Simulation summary

1. reaction Al(CH3)(Cp)* → Al(Cp)* + CH3* on Al/Sc-terminated Al3Sc(111): rev-vdW-DF2 Al–C distance in the transition state, breaking bond 2.44 Å, magnitude of the imaginary frequency at the transition state in the rigid-slab approximation 153 1/cm, transition-state net Bader charge of the adsorbate -0.80 e, ZPVE correction to the forward barrier height -0.01 eV
2. product complex of the gas-phase abstraction WH2Cp2 + Cl → WHCp2 + HCl, 2S+1 = 2: ωB97X-D3(BJ) ΔS(298 K, 1 bar) relative to separated reactants -94.0 J/(mol K), sum of Hirshfeld charges on the atoms of the first reactant 0.20 e, net unpaired spin population on the atoms from the first reactant 1.00
3. quartz-type germanium oxide, Ge-site vacancy, charge -1, spin 1/2, about C1 symmetry, nucleus: O with 2 Ge at 1.73 to 1.91 Å, part of the defect, 3.87 Å from the atom with the most spin: r2SCAN on HSE06 geometries (remark: this charge is never the stable one) oxygen-17 quadrupole coupling constant (QCC) -6.19 MHz, spin density integrated over the atom's Voronoi cell 0.000 electrons
4. a single Ru adatom on one layer of pseudomorphic W on Ru(0001): PBEsol (remark: not checked against measurements; the added element's arrangement is assumed) minimum activation energy for surface diffusion by hopping 0.410 eV